Within r2SCAN-D4//ωB97X-D3(BJ), gaseous BEt2Cl (name: chlorodiethylborane) is found to have an IP_ad of 9.22 eV. the elementary step CH₂CH* + * → CH₂* + CH* on Rh(111) was studied in harmonic transition-state theory on optB88-vdW//rev-vdW-DF2 (remark: the same calculation in rev-vdW-DF2 missed its lab check on barriers), where its log10 of the rate constant of the forward reaction in s⁻¹ at 200 °C equals 3.6, its log10 of the rate constant of the forward reaction in s⁻¹ at 300 °C equals 5.3, its log10 of the rate constant of the forward reaction in s⁻¹ at 400 °C equals 6.5 and its log10(k_rev/s⁻¹) at 300 °C, per site at unit coverages equals 2.7. An N atom (in a molecule with no bond to the surface; bonded to 2 H and C; accepting an H bond from O) of intact adsorbed aniline on amorphous SiO₂ with 4.1 OH groups/nm² (coverage 0.69 per nm²) was studied in r2SCAN ΔSCF on r2SCAN+rVV10 geometries (remark: its lab check passed, but had no case like this; one small patch, and a learned potential made the glass; the surface is metastable, as it has a lower form), where its N 1s binding energy (referenced to the vacuum level of the adsorbate-free surface, calibrated to one measured line) equals 405.30 eV. The reaction O(g) → O(surface) on 4H-SiC(0001), with one H on each top Si atom, after adsorbing 24.4 O per nm² (0.98 nm² cell) was studied in RPBE//r2SCAN+rVV10 (remark: r2SCAN+rVV10 missed its lab check on metals; a rebuilt layer, which a real surface needn't reach; on the hexagonally stacked one of this polytype's two terraces), where its average ΔE of reaction over the coverage range from zero to the present coverage equals -6.12 eV. A W interstitial in monoclinic ZrO₂ (P2₁/c) (in the lowest form on its migration path) was studied in HSE06 hybrid DFT (remark: a rival form or path lies close; not checked against measurements), where its relaxation volume (charge state +2, electron reservoir at the VBM) equals 14.0 Å3 and its relaxation volume at charge +2, Fermi level at the bottom of the conduction band equals 12.9 Å3. Within DFT-LDA, (W + N)-doped rutile TiO₂ (8-f.u. cell, 1 Ti replaced with W, 2 O replaced with N) (lowest arrangement found, stress-free, space group Cm, the ideal rutile cell's axes a ≤ b) (remark: not checked against measurements; undoped rutile TiO2 comes out much too soft; includes local shifts around the defects) is found to have a mean polar off-centring of titanium along the a axis of 0.014 angstrom, an average polar displacement of Ti along b of 0.014 angstrom and a c component of the average Ti polar displacement of 0.055 angstrom. Nb(CH₃)₃Cl₂ + HCl → Nb(CH₃)₂Cl₃ + CH₄ (gas-phase protonolysis) was studied in ωB97X-D3(BJ), where its reaction entropy ΔSr (298 K, 1 bar) equals -8.9 J/(mol K) and its change in zero-point energy on reaction equals 12.6 kJ mol⁻¹. Within r2SCAN meta-GGA, an In atom (bonded to 6 O; 3.94 Å from the defect) at an O vacancy holding one H (charge +1; as H on metal; the missing O was bonded to 1 In, 1 Ga and 1 Zn; nearest metals Zn at 1.8 Å, Ga at 2.0 Å, In at 2.7 Å, Zn at 3.3 Å and Zn at 3.4 Å) in amorphous In-Ga-Zn oxide (In:Ga:Zn = 5:1:6) (remark: such values missed their lab check, which had only other elements; a learned potential made the glass) is found to have a nuclear quadrupole interaction constant C_Q(¹¹⁵In) of -122 MHz and a quadrupole asymmetry parameter η of 0.42.